{"formula": "monoclinic Sc4InAl2GaN8", "sg": "P2/m, No. 10", "case": "substitutional Zn impurity at the Al site (Zn_Al), 1 in 4", "xc": "r2SCAN", "energy of substitution [eV]": 3.5}
{"formula": "trigonal Ge6SiC", "sg": "P3m1, No. 156", "case": "substitutional B impurity at the Ge site (B_Ge) (site 3 of 6), 1 in 24", "xc": "MACE-MPA-0 (machine-learned potential)", "energy of substitution [eV]": 0.4}
{"formula": "Bi3SbSe3Te3", "case": "As substituting for Se (next to 3 Bi) in a sheet, 1 in 6", "xc": "SevenNet-0 (machine-learned potential)", "energy of substitution [eV]": 1.0}
{"formula": "ScAgP2S6", "sg": "P-31c", "case": "Ca substituting for Sc, 1 in 4", "xc": "PBE+D3(BJ)", "energy of substitution [eV]": 1.1}
{"formula": "hexagonal MoSnS4", "sg": "P-6m2, No. 187", "case": "substitutional Ta impurity at the Sn site (Ta_Sn), 1 in 4", "xc": "PBE+D3(BJ)", "energy of substitution [eV]": -2.4}
{"formula": "rhombohedral ZrNb3C4", "sg": "R-3m, No. 166", "case": "substitutional W impurity at the Zr site (W_Zr), 1 in 4", "xc": "PBEsol", "energy of substitution [eV]": 2.1}
{"formula": "trigonal Sn3Ge2Si", "sg": "P3m1, No. 156", "case": "substitutional Al impurity at the Sn site (Al_Sn) (next to 3 Ge and 1 Sn), 1 in 12", "xc": "vdW-DF-cx", "remark": "doubtful: it includes the strain energy of another functional's geometry", "energy of substitution [eV]": 0.1}
{"formula": "thenardite (Na2SO4)", "sg": "Fddd", "case": "F substituting for O, 1 in 16", "xc": "SevenNet-0 (machine-learned potential)", "energy of substitution [eV]": 0.5}
{"formula": "CsICl2", "sg": "R-3m", "case": "Te substituting for I, 1 in 8", "xc": "PBE+D3(BJ)", "remark": "doubtful: it includes the strain energy of another functional's geometry", "energy of substitution [eV]": 1.4}
{"formula": "MgMnSeTe", "sg": "Pm", "case": "Bi substituting for Mn, 1 in 8", "xc": "PBEsol", "energy of substitution [eV]": 0.6}
{"formula": "Ge3Si5", "sg": "P1", "case": "Ga substituting for Ge (site 1 of 3), 1 in 12", "xc": "PW91", "remark": "doubtful: it includes the strain energy of another functional's geometry", "energy of substitution [eV]": 0.4}
{"formula": "rhombohedral MnSe", "sg": "R-3m, No. 166", "case": "substitutional P impurity at the Se site (P_Se), 1 in 14", "xc": "rSCAN", "remark": "doubtful: it includes the strain energy of another functional's geometry", "energy of substitution [eV]": 2.1}